Computed values

compound, symmetry, system, theory, result
Mg₁₆O₁₅N, Im3̄m, -, PBEsol, calculated maximum bandgap in the neighbourhood of the Fermi energy 3.928 eV; calculated electronic gap between occupied and empty levels 0.000 eV
Ti₄O₅, I4/m, "N_O center (5-fold site), 1 in 20", r²SCAN+D3(BJ)-ATM, DOS near E_F (about ±0.4 eV) 0.398 states/eV per atom
NaKTe, Pnma, "(001) slab, 9.2 Å film", LDA, E_vac − E_VBM 3.7 eV
black As, -, "two-dimensional structure, 3 layers", optB88-vdW, electron affinity 4.3 eV